Computed values

[r2SCAN meta-GGA] TaCoNi2, (100) film, about 7 Å thick, with Fe for the outermost Co (remark: doubtful): work function = 4.60 eV
[DFT-LDA] orthorhombic intermetallic CrRh2(010) surface (Cmcm, #63), 20.5 Å slab: work function = 5.35 eV
[DFT (PBEsol)] trigonal VW3CN3 (P3m1, #156): lowest optical phonon at the zone centre (negative if imaginary) = 92.61 cm⁻¹
[optB88-vdW] tetragonal intermetallic CrMn2Ni (P4/mmm, #123) (remark: doubtful: the average over energy may be far from the value at the Fermi level itself, and can even change the other way): spin polarisation near the Fermi level = -29.75 %